Computed values

Si3≡C• adatom over a second-layer C near the polar-face SiO$_2$/4H-SiC interface (0.5 Å into the amorphous SiO2 from interface 1, the Si face, (0001), of 4H-SiC against SiO2, total charge +1, reaction: among the atoms of C-H + H on an anion, a step that breaks C-H and C-H and forms C-C, Si-C and H-H) was studied in HSE06 hybrid DFT (remark: one path at one site in one model; this method missed its lab check), where its reaction energy equals 2.10 eV. Within r2SCAN meta-GGA, a host oxygen atom close to the GeO$_2$/Ge(001) interface (0.6 Å into the amorphous GeO2 from interface 1, total charge +1, reaction: H in a bond of the channel → H on the interface's O) (remark: one path at one site in one model; an end point may not be fully relaxed; the reactants have a lower arrangement; not checked against measurements) is found to have a reaction energy of -1.25 eV. a threefold-coordinated Ga atom with one dangling bond and three N neighbours, near the interface between SiO$_2$ and the polar faces of Al$_{0.25}$Ga$_{0.75}$N (0.6 Å into the Al0.25Ga0.75N from interface 1, the metal face, (0001), of Al0.25Ga0.75N against SiO2, total charge 0, reaction: Ga• + H2O → Ga-OH + H) was studied in r2SCAN+rVV10 (remark: one path at one site in one model; the released atom ends up bonded, not free; the products have a lower arrangement; not checked against measurements), where its reaction energy equals 1.56 eV. Within r2SCAN meta-GGA, an In dangling bond (backed by two As and two O) near the Al$_2$O$_3$/In-terminated InAs(001) interface (1.0 Å into the InAs from interface 1, the upper cation-terminated (001) face of InAs against Al2O3, total charge 0, reaction: In-H → bare In + H in a nearby bond) (remark: one path at one site in one model; the bonds that change differ from those named; not checked against measurements) is found to have a reaction energy of 0.10 eV. Si• with Ge, O and Si back bonds near the interface of HfO$_2$/SiO$_2$ on Si$_{0.75}$Ge$_{0.25}$(001) coherently strained to Si (0.6 Å into the Si0.75Ge0.25 from interface 1, the upper (001) face of Si0.75Ge0.25 against SiO2, total charge 0, reaction: Si-H + H2S → Si-SH + H2) was studied in r2SCAN+rVV10 (remark: one path at one site in one model; an end point may not be fully relaxed; the reactants have a lower arrangement; the products have a lower arrangement; not checked against measurements), where its reaction energy equals 1.25 eV. Within RPBE, a non-defective Hf–O linkage near the a-HfO$_2$/a-SiO$_2$ heterointerface (model 2) (0.9 Å into the amorphous HfO2 from interface 1, total charge 0, reaction: among the atoms of Hf-O + H2, a step that breaks Hf-O and H-H and forms Hf-O, Hf-H, Hf-O and O-H) (remark: one path at one site in one model; may include a change elsewhere in the stack; the end differs between HSE06 and r2SCAN; not checked against measurements) is found to have a reaction energy of 0.54 eV. a dangling bond of Si3≡C• type near the Al$_2$O$_3$/4H-SiC(0001) interface (0.9 Å into the 4H-SiC from interface 2, the C face, (000-1), of 4H-SiC against Al2O3, total charge 0, reaction: C-H → bare C + H on a nearby anion) was studied in r2SCAN meta-GGA (remark: one path at one site in one model; the same calculation in HSE06 missed its lab check), where its reaction energy equals 3.05 eV. Within HSE06+D3(BJ), a normal Hf-O bond near the interface of a-HfO$_2$ on a MoS$_2$ monolayer (2.1 Å into the amorphous HfO2 from interface 1, total charge 0, reaction: Hf-O + HF → Hf-F + H-O) (remark: one path at one site in one model; the start was held apart, and is no minimum; not checked against measurements) is found to have a reaction energy of -1.31 eV.